Calculated properties

formula & symmetry & theory & mean distance from the Sn site to its 4 nearest neighbours [Å] \\
\hline
SnSiO4 & P2 & PBEsol & 1.961 \\
tin silicide SnSi2 & Cm & PBEsol & 2.591 \\
SnSi2O6 & C2 & PBE & 1.947 \\